Calculated properties

| Formula | Symmetry | Method | Remark | Magnetic moment [μB/atom] |
|---|---|---|---|---|
| PdIn2GeTe5 | P21/m | r2SCAN+rVV10 | - | 0.00 |
| Ni<sub>5</sub>ZrO<sub>4</sub>(BO<sub>3</sub>)<sub>2</sub> | Pmc2<sub>1</sub> | DFT-HSE06 | the magnetic order is undecided | 0.11 |
| TiCr<sub>2</sub>Ir<sub>3</sub> | P4/mmm | DFT-r2SCAN | the magnetic order is undecided | 0.15 |
| Mn<sub>8</sub>Si | P2<sub>1</sub>/m | DFT-r2SCAN | - | 0.12 |
| Ba3ZrO5 | C2 | DFT-r2SCAN | - | 0.00 |
| Cu5TeS4 | P-3m1 | HSE06+D3 | - | 0.02 |
| La2FeGe4 | Amm2 | DFT-PBEsol | the magnetic order is undecided | 0.25 |
| ScWAs<sub>3</sub> | C2/m | r2SCAN+rVV10 | - | 0.00 |
| CaY<sub>2</sub>H<sub>6</sub> | Immm | DFT-r2SCAN | - | 0.00 |
| MnRuO<sub>3</sub>(SO<sub>4</sub>) | P-1 | r2SCAN+U+rVV10 | the magnetic order is undecided | 0.22 |
| Ge<sub>2</sub>NbO<sub>6</sub> | P2<sub>1</sub>/c | DFT-r2SCAN | - | 0.00 |
| MnO<sub>2</sub> | Pbcn | DFT-r2SCAN | - | 0.00 |